Simulation summary

With transition-state theory on rev-vdW-DF2//r2SCAN+rVV10 (no better than guessing on published processes), we obtain for the initial uptake of tricarbonyl(trimethylenemethane)ruthenium after the inhibitor trimethoxy(propyl)silane (100 Pa; a layer with a one-molecule gap in each cell wherever it stays) on clean Ru(0001) vs. amorphous TiO$_{2}$ with 4.1 OH/nm² (precursor supplied at 10 Pa) (remark: this method missed its lab check on sticking probabilities; first steps on ideal surfaces, not a film's selectivity; one patch of a glass that a learned potential made; this approach missed its lab check on selectivity; uptake on Ru(0001) may be too high) a log10 uptake rate on Ru(0001) minus log10 uptake rate on TiO$_{2}$ at 150 °C of 12.7.